First-principles data

crystal & space group & system & theory & remark & result \\
\hline
α-Al$_{2}$O$_{3}$ & R$\bar{3}$c & Y-Zn pair (YAl–ZnAl), charge +1, spin 1, about C1 symmetry, nucleus: O with 2 Al at 1.89 to 1.91 Å, 1 Zn at 2.05 Å and 1 Y at 2.12 Å, 2.61 Å from the atom with the most spin & r²SCAN on HSE06 geometries & in a test radical the isotropic part was over 25% off the all-electron value & isotropic ¹⁷O hyperfine coupling a -35.2 MHz; axial ¹⁷O hyperfine coupling b (A∥ = a + 2b) -18.3 MHz \\
α-cristobalite SiO$_{2}$(101) surface with 4.9 single silanol groups per nm² & - & band of the antisymmetric B-O stretch of OH bonded to B (one mode per cell) at the reacting site before the step B-O-H* + Hf(NMe2)4 → B-O-Hf(NMe2)3* + HNMe2 (earlier: BCl3 binds at O-H and loses Cl as HCl, then H2O replaces the grafted group's Cl with OH, releasing HCl (twice)), simulation cell of 1.6 nm² & r²SCAN+rVV10 & - & mean length of the stretching bonds 1.371 Å; Cartesian force constant between the bond's two atoms (along the bond) 28.7 eV/Å² \\
the reaction BH3* → BH2* + H* on Ir(111) precovered with 7.8 Cl per nm² & - & 1.03 nm² cell & r²SCAN+rVV10//rev-vdW-DF2 & the same calculation in rev-vdW-DF2 missed its lab check on clean surfaces' barriers; the search may have missed a lower arrangement of the layer; the saddle is mainly another motion than the bond's breaking; the clean surface's value is doubtful; further bonds break past the saddle & energy of the transition state less that on the clean surface, both relative to the gas 1.27 eV \\
Ga-Zn-O in the amorphous phase (Ga:Zn at. ratio 1:1) & - & Zn atom (bonded to 4 O; 3.84 Å from the defect) at an O vacancy (charge 0; the missing O was bonded to 3 Ga; nearest metals Ga at 1.5 Å, Ga at 1.9 Å, Ga at 2.1 Å, Zn at 3.2 Å and Zn at 3.6 Å) & r²SCAN & not checked against measurements; a learned potential made the glass; includes a lasting rearrangement of the glass; with the core hole its sign may differ & initial-state Zn 1s binding-energy shift (relative to its element's mean in the defect-free film) -0.16 eV; initial-state Zn 1s binding-energy shift (relative to the same atom without the defect) -0.05 eV \\
S-substituted bixbyite Y$_{2}$O$_{3}$(111) (1.5 O per nm² replaced by S, starting from the bare surface) & - & cell area 1.94 nm² & r²SCAN+rVV10 & - & mean Bader charge before the modification (surface Y bonded to 1 S of the added atoms) 2.19 e; mean Bader charge after the modification (surface Y bonded to 1 S of the added atoms) 2.15 e; mean length of the intact back bonds to O before the modification (surface Y bonded to 1 S of the added atoms) 2.272 Å; mean length of the intact back bonds to O after the modification (surface Y bonded to 1 S of the added atoms) 2.253 Å \\
cubic Ta & Im$\bar{3}$m & S interstitial at a ⟨100⟩ edge dislocation, Burgers vector b = ⟨100⟩, ξ = ⟨011⟩, glide on (011), linear defect density of 1 per 9.3 Å & PBEsol & the same calculation in r2SCAN missed its lab check & binding energy to the dislocation (positive if they attract) 2.85 eV \\
hexagonal Be & P6$_{3}$/mmc & [0001] tensile deformation with full transverse and shear relaxation & r²SCAN & - & distance between the Be-Be neighbours that the load stretches most (at 12.5% tensile strain) 2.389 Å; distance between the Be-Be neighbours that the load stretches most (at 15% tensile strain) 2.425 Å; distance between the Be-Be neighbours that the load stretches most (at 17.5% tensile strain) 2.460 Å; distance between the Be-Be neighbours that the load stretches most (at 20% tensile strain) 2.496 Å; distance between the Be-Be neighbours that the load stretches most (at 22.5% tensile strain) 2.533 Å; distance between the Be-Be neighbours that the load stretches most (at 25% tensile strain) 2.570 Å \\
hexagonal La2O3 & P-3m1 & Cu on La's site, net spin 1 μB at charge -1 and 0 μB at charge -2 & DD-r²SCAN & it has rearranged away from the named sites; one vibration describes it poorly; such values missed their lab check & Huang Rhys factor (charge -1, from the geometry of charge -2) 59; effective phonon energy (charge -1, along the -1/-2 configuration coordinate) 26 meV; Huang Rhys factor (charge -2, from the geometry of charge -1) 86; effective phonon energy (charge -2, along the -1/-2 configuration coordinate) 22 meV; emission width at 0 K (electron capture at charge -1) 0.48 eV \\